According to BLYP, a Pd(Cd) center in B1 CdS (1 in 27) (remark: doubtful: it includes the strain energy of another functional's geometry) has a substitution energy E_sub of 0.7 eV. At the PBEsol level, a Cu(Si) center in tetragonal La4Si2Sb in I-42d (1 in 8) shows a substitution energy E_sub of 1.7 eV. According to LDA, Ta2Nb3Ge in Cmmm has an average DOS within approximately ±0.4 eV of the Fermi level of 0.896 states/eV per atom. At the HISS level, a Mg(Pd) center in L12 Pd3V (1 in 24) shows an average DOS within approximately ±0.4 eV of the Fermi level of 0.429 states/eV per atom, a near-E_F spin polarization of 10.77 % and a highest spin moment of any atom of 2.578 μ_B.